DFT results

r2SCAN meta-GGA gives the (10-12) surface of YAlB4 (space group P6/mmm) a workfunction of 3.73 eV.
r2SCAN meta-GGA predicts that the tetragonal dimanganese boride(103) surface has a workfunction of 4.51 eV.
r2SCAN meta-GGA gives the Ti2GeN(10-12) surface (space group P63/mmc) a workfunction of 3.59 eV.
r2SCAN+rVV10 gives the (100) surface of CoTe2 (space group Pbca) a workfunction of 4.62 eV.